crystal; case; method; remark; computed host band gap change from the same number of free electrons alone (jellium countercharge, no dopant atoms) [eV]; optical gap widening in a charged cell of the undoped host with as many extra electrons and a uniform positive background [eV]; optical effective mass m*_opt of the dopant-free host with as many extra electrons and a uniform neutralizing background [m_0]; unscreened ω_p of the jellium-compensated pristine host at equal electron concentration [eV]
R3m InGaZnO4 with 11.1% of the Zn atoms replaced by La (1.4×10²¹ cm⁻³); non-SOC calculation, crystal with distinct Ga and Zn layers, ordered array of charge-neutral dopants, undoped lattice constants from r2SCAN; LAK on r2SCAN geometries; the same calculation in HSE06 missed its lab check; 0.017; 1.343; 0.465; 2.01
InGaZnO4 (R3m) with Tl on 6.25% of the Zn sites (7.7×10²⁰ cm⁻³); crystal with Ga and Zn in separate layers, periodic array of neutral dopants, at the undoped r2SCAN lattice, no spin-orbit coupling; LAK on r2SCAN geometries; the same calculation in HSE06 missed its lab check; 0.010; 0.990; 0.393; 1.64